Compound  System  Method  Remark  Result
SiO2(101) (α-cristobalite, 4.9 single silanols/nm²)  reaction O-SiH2(OH)* + H2O → O-SiH(OH)2* + H2 (co-reactant's ligand exchange; following O-H* + SiH2(NEt2)2 → O-SiH2(NEt2)* + HNEt2 and then O-SiH2(NEt2)* + H2O → O-SiH2(OH)* + HNEt2; the grafted Si is bonded to one O of the surface), simulation cell of area 1.63 nm²  r²SCAN+rVV10  -  highest occupied orbital energy E_HOMO of the unreacted slab (vacuum level at zero) -8.07 eV; lowest unoccupied orbital energy of the unreacted slab on the vacuum scale -1.51 eV; outward dipole moment of the cell at the transition state relative to the unreacted surface 0.00 e Å
β-Si3N4(0001) with 6.0 Si-H and 6.0 NH per nm²  etch step (*N)2(*NH)SiH + HF(g) + H2O(g) → (*N)2SiHF···*NH2 + H2O(g) (HF adding across the Si-N back bond (to *NH), with H2O as the proton's relay), 1.50 nm² cell  r²SCAN+rVV10  -  slab valence band maximum (VBM) including surface states, relative to vacuum, before reaction -5.15 eV; slab conduction band minimum (CBM) including surface states, relative to vacuum, before reaction -0.64 eV; outward dipole moment of the cell at the TS relative to the unreacted surface -0.27 e Å
Si0.5Ge0.5(100)-2×1 with one H saturating the dangling bond of each dimer atom  etch step (*Ge)(*GeH)(*Si)SiH + Cl2(g) → (*Ge)(*GeH)SiHCl + *SiCl (Cl2 breaking the Si-Si back bond), attack on the 2.36 Å bond of Si, initial distances to H, Si, Ge and Ge of 1.49, 2.36, 2.40 and 2.45 Å respectively, 1.22 nm² slab cell  r²SCAN+rVV10  its k-points omit Γ, so the gap may be too wide; one random arrangement of the alloy  slab valence band maximum (VBM) including surface states, relative to vacuum, before reaction -5.06 eV; slab conduction band minimum (CBM) including surface states, relative to vacuum, before reaction -3.38 eV; E_HOMO − E_vac of the slab (after the step, any gaseous product desorbed) -5.38 eV; vacuum-referenced energy of the slab's lowest unoccupied state after reaction and desorption of any volatile product -3.66 eV
Si(100)-(2×1), with one Br on each dimer atom  etch step F2(g) → F (on a further Br) + F (on the site's neighbour Br), with the surface's Si-Br parted (the first reaction of F2 near the Si-Si back bond of (*Si)2SiBr2; once the site has reacted with 1 Br2), 1.18 nm² cell  r²SCAN+rVV10  includes the strain of a crowded layer; its k-points omit Γ, so the gap may be too wide; one ligand starts as a bridge to another atom  slab valence band maximum (VBM) including surface states, relative to vacuum, before reaction -5.82 eV; slab conduction band minimum (CBM) including surface states, relative to vacuum, before reaction -4.41 eV